Task: estimate the hybrid DFT (HSE06) result for S on O's site next to Sn on Si's site in alpha-quartz SiO2 [P3221] (net spin 1 μB at charge +3 and 0 μB at charge +2, in a metastable form at charge +3) (remark: it has rearranged away from the named sites; one charge is never the lowest (negative U); an unsure charge correction; such values missed their lab check).
Answer: emission width at 0 K (electron capture at charge +3) 0.59 eV

Q: What does r2SCAN ΔSCF on r2SCAN+rVV10 geometries give for an F atom (in FN; bonded to N) of reacted NF3 (split into FN (on As and Ga) and 2 × F (on Ga)) on clean (110) surface of GaAs (surface coverage 0.74 nm⁻²) (remark: not checked against measurements; other products may be lower)?
A: The initial-state part of the F 1s shift (relative to F bonded to N in gaseous NF3) is -1.15 eV.

Task: estimate the transition-state theory with Eckart tunneling on CCSD(T)//ωB97X-D3(BJ) result for gas-phase H2S activation by MoCl4 through oxidative addition to yield MoH(SH)Cl4 (remark: the same calculation in ωB97M-V missed its lab check on rates; needs a change of spin, so may be far slower; another path, which needs no crossing of spins, may set the rate; may be far slower at low pressure; its basis overbinds saddles with such heavy atoms, so the barrier is probably too low).
Answer: log10 of the rate constant in cm³ molecule⁻¹ s⁻¹ (100 °C, singlet path, high-pressure limit) -28.6, log10 of the rate constant in cm³ molecule⁻¹ s⁻¹ (200 °C, singlet path, high-pressure limit) -25.4, log10 of the rate constant in cm³ molecule⁻¹ s⁻¹ (300 °C, singlet path, high-pressure limit) -23.4 and log10 of the rate constant in cm³ molecule⁻¹ s⁻¹ (400 °C, singlet path, high-pressure limit) -21.9

Q: What does LAK ΔSCF on r2SCAN geometries give for a Ga atom (with a share of the trapped electrons; neighbours O at 1.88, 1.90 and 1.95 Å; nearest metal In at 2.61 Å; 2.33 Å from the defect) at interstitial H (charge -1; as a hydroxyl; nearest metals Ga at 2.3 Å, In at 2.4 Å, Ga at 2.6 Å, In at 2.6 Å and In at 3.4 Å) in amorphous In-Ga-O with In:Ga = 3:1 (remark: not checked against measurements; a learned potential made the glass; it may ionize in a larger cell; metals trap two of the electrons, and in HSE06 such forms are almost never as stable as charge +1; without the cell's charged background, about 0.2 eV higher per unit of positive charge)?
A: The core-level Ga 2p binding-energy shift (relative to its element's mean in the defect-free film) is -0.59 eV.

Q: What does LAK on r2SCAN geometries give for heavily selenium-doped AlN (P63mc, 6.25% of the nitrogen replaced, 3.0×10²¹ dopant atoms/cm³) (periodic charge-neutral doping, pristine r2SCAN lattice constants, SOC not included) (remark: not checked against measurements; the structure may be peculiar to so small a cell)?
A: The shift of the valence band edge on doping (aligned at the host's cores) is 0.054 eV, the spectral weight kept by the valence band edge is 89 %, the share of the valence band edge on Se is 11 % and the spin splitting of the valence band edge (minority minus majority) is 0.023 eV.

Q: What does binary-encounter-Bethe (BEB) theory on G0W0 levels//ωB97X-D3(BJ) give for gaseous Zn(tBu)2 (name: bis(tert-butyl)zinc) (remark: not checked against measurements)?
A: The total electron-impact ionization cross section at 70 eV is 27.1 Å², the total electron-impact ionization cross section at 100 eV is 26.4 Å², the total electron-impact ionization cross section at 200 eV is 21.3 Å², the total electron-impact ionization cross section at 500 eV is 12.8 Å² and the total electron-impact ionization cross section at 1000 eV is 7.88 Å².

Q: What does r2SCAN molecular dynamics give for one impact of a neutral 25 eV Ar atom on fluorinated monoclinic HfO2(-111), with 18.3 F per nm², after adding 6.1 HF per nm² (normally incident, aimed 1.12 Å from H at depth 2.2 Å and 0.58 Å from O at depth 2.9 Å, substrate temperature 0 K, depths relative to the highest substrate atom, negative above it) (remark: one trajectory, not a mean)?
A: The distance from the projectile to its nearest atom (at 307.7 fs) is 3.51 Å.

Task: estimate the rev-vdW-DF2 result for NH2 adsorbed on Mo(110) precovered with 1.1 PhMe per nm² (1.75 nm² surface supercell) (remark: this method missed its lab check on clean surfaces; the clean surface's cell may differ in width).
Answer: change in adsorption energy from the clean surface (positive if weaker) 0.08 eV